Computed values

Cl diffusion in Cu (bulk)
functional: r2SCAN
remark: this method missed its lab check
activation energy of diffusion, Ea, with any defect formation energy included: 1.44 eV